{"compound": "monolayer GeS in the SnS structure", "system": "at +4% biaxial strain, uniform polarization reversal at fixed lattice, at the transition state", "method": "r²SCAN+rVV10", "remark": "not checked against measurements", "shortest Ge-S distance (Ge with 5 neighbors) [Å]": 2.31, "longest Ge-S distance (Ge with 5 neighbors) [Å]": 3.42, "shortest Ge-S distance (Ge with 4 neighbors) [Å]": 2.33, "longest Ge-S distance (Ge with 4 neighbors) [Å]": 3.57}